DFT results

Calculations on a neutral vacancy on the ruthenium sublattice in Zr$_{5}$RuSb$_{3}$ (P6$_{3}$/mcm) (supercell size: 36 atoms) with GGA-PBEsol yield a density of states within about 0.4 eV of the Fermi level of 0.731 states/eV per atom.

With r2SCAN+SOC, we obtain for Si substituting for In (site 3 of 3) in In3Ga3P2Sb4 (Cm) (1 in 9) a density of states within about 0.4 eV of the Fermi level of 0.122 states/eV per atom.

With GGA-PBEsol, we obtain for Ce$_{3}$AlC (R$\bar{3}$m) a density of states within about 0.4 eV of the Fermi level of 2.833 states/eV per atom, a spin polarisation near the Fermi level of 24.99 % and a largest spin moment on one atom of 0.314 μB.

With HISS, we obtain for Zr$_{2}$AlFe$_{7}$Au$_{2}$ (P2$_{1}$) (intermediate defect pair) (remark: doubtful: the cells may be in different spin or electronic states, so their differences needn't come from the stated change) a density of states within about 0.4 eV of the Fermi level of 0.295 states/eV per atom, a spin polarisation near the Fermi level of -5.06 %, a net spin moment of the cell of 38.04 μB and a largest spin moment on one atom of 3.155 μB.

With HSE, we obtain for a neutral vacancy on the aluminum sublattice (site 2 of 4) in TiWPt$_{2}$Al$_{4}$ (Pmm2) (supercell size: 32 atoms) a density of states within about 0.4 eV of the Fermi level of 0.415 states/eV per atom.

With optB88-vdW, we obtain for TaNb$_{4}$VC$_{3}$ (P3m1) a density of states within about 0.4 eV of the Fermi level of 0.525 states/eV per atom.

With HSE, we obtain for a neutral vacancy on the tin sublattice in RuRhZnSn (F$\bar{4}$3m) (supercell size: 32 atoms) a density of states within about 0.4 eV of the Fermi level of 0.363 states/eV per atom.

Calculations on a cadmium-for-manganese substitution in MnAl$_{6}$ (Cmcm) (1 in every 6 substituted) with rMS-RPBEl yield a density of states within about 0.4 eV of the Fermi level of 0.339 states/eV per atom.